First-principles data

At the DFT-r2SCAN level, normal spinel Mg2SnO4 in Fd-3m shows a G of 73 GPa and an elastic modulus of 190 GPa. According to r²SCAN+U, CuDyO3 in Pnma (remark: 4f moments left out) has a magnetic moment of 0.00 Bohr magnetons per atom. At the DFT-r2SCAN level, MgO6SrTe2 in P21/c shows a bulk modulus of 56 GPa. At the DFT-r2SCAN level, rhombohedral vanadium trioxide(01-12) surface shows an E_surf of 1.38 J m-2.